First-principles data

a free-standing (-111) film of 5 cation layers cut from monoclinic (P21/c) ZrO2, at -3% biaxial strain, bare / r2SCAN+rVV10 (remark: not checked against measurements) / effective co-ordination number of cation layer 1, counting inwards from each face and averaging the two 5.9 / effective co-ordination number of cation layer 2, counting inwards from each face and averaging the two 6.8 / effective co-ordination number of cation layer 3, counting inwards from each face and averaging the two 6.8
a free-standing (010) film of 6 cation layers cut from polar orthorhombic (Pca21) HfO2, polar axis c, bare / r2SCAN+rVV10 (remark: not checked against measurements) / effective co-ordination number of cation layer 1, counting inwards from each face and averaging the two 5.4 / effective co-ordination number of cation layer 2, counting inwards from each face and averaging the two 6.8 / effective co-ordination number of cation layer 3, counting inwards from each face and averaging the two 6.9
freestanding (001)-oriented monoclinic Hf₀.₅Zr₀.₅O₂ (P21/c) thin film with a thickness of 12 cation layers, bare, with alternating planes of hafnium and zirconium / r2SCAN+rVV10 (remark: not checked against measurements) / effective co-ordination number of cation layer 1, counting inwards from the face whose vacuum level is higher 4.9 / effective co-ordination number of cation layer 2, counting inwards from the face whose vacuum level is higher 6.4 / effective co-ordination number of cation layer 3, counting inwards from the face whose vacuum level is higher 6.6 / effective co-ordination number of cation layer 4, counting inwards from the face whose vacuum level is higher 6.7 / effective co-ordination number of cation layer 5, counting inwards from the face whose vacuum level is higher 6.7 / effective co-ordination number of cation layer 6, counting inwards from the face whose vacuum level is higher 6.7